Strontium incorporated on the molybdenum sublattice in rhombohedral molybdenum disulphide was studied in HSE06 hybrid DFT (remark: this charge state isn't settled), where its nearest-neighbour Sr–S distance, charge state -3 equals 2.68 Å and its off-centre displacement of the Sr atom at charge -3 equals 0.02 Å.